{"formula": "strontium barium bromide (SrBaBr2)", "sg": "R-3m, rhombohedral", "xc": "PBEsol", "near-Fermi-level density of states (DOS, window half-width ≈ 0.2 eV) [states/eV per atom]": 0.708, "average v_F [10⁵ m/s]": 2.258, "isotropic shear modulus μ (Hill approximation) [GPa]": 4.65, "polycrystalline Young's modulus (Hill) [GPa]": 12.78, "C11 [GPa]": 22.12, "C12 [GPa]": 10.35}
{"formula": "intermetallic RhNiZn2", "sg": "P4/mmm, tetragonal", "xc": "HSE06", "near-Fermi-level density of states (DOS, window half-width ≈ 0.2 eV) [states/eV per atom]": 0.243, "average v_F [10⁵ m/s]": 6.543}
{"formula": "intermetallic ScTiPt2", "sg": "P4/mmm, tetragonal", "case": "keeping the ScTiNi2 lattice", "xc": "PBEsol", "near-Fermi-level density of states (DOS, window half-width ≈ 0.2 eV) [states/eV per atom]": 0.986, "average v_F [10⁵ m/s]": 4.526, "Drude plasma energy ħω_p averaged over directions [eV]": 6.691, "in-plane Drude plasma frequency [eV]": 6.945, "free-carrier plasma energy in the c direction [eV]": 6.151, "product of resistivity and electron mean free path, averaged over directions [10⁻¹⁶ Ω m²]": 5.788}
{"formula": "YCu4Zn2", "sg": "I4/mmm", "case": "+0.75% biaxial strain in the (001) plane", "xc": "r²SCAN", "near-Fermi-level density of states (DOS, window half-width ≈ 0.2 eV) [states/eV per atom]": 0.450, "strain energy per atom [meV per atom]": 1.161, "mean in-plane stress σ_∥ (positive = tensile) [GPa]": 1.697}
{"formula": "NbZrS3Te", "sg": "P3m1", "xc": "OFR2", "near-Fermi-level density of states (DOS, window half-width ≈ 0.2 eV) [states/eV per atom]": 0.569}
{"formula": "intermetallic Mg2PtAl", "sg": "P6_3/mmc, hexagonal", "xc": "HISS", "near-Fermi-level density of states (DOS, window half-width ≈ 0.2 eV) [states/eV per atom]": 0.230}
{"formula": "intermetallic Rh5Cd", "sg": "P4/mmm, tetragonal", "case": "uniaxially strained by +1.2% along [110]", "xc": "optB86b-vdW", "near-Fermi-level density of states (DOS, window half-width ≈ 0.2 eV) [states/eV per atom]": 1.351}
{"formula": "tin sulfide (Sn2S3)", "sg": "R-3m, rhombohedral", "xc": "r2SCAN+rVV10", "near-Fermi-level density of states (DOS, window half-width ≈ 0.2 eV) [states/eV per atom]": 0.238}